[r2SCAN] La3Rh2PdIn3 in P-62m, #189: bulk modulus = 88 GPa
[r2SCAN] Ni9Ga2S2 in I-4m2, #119: bulk modulus = 167 GPa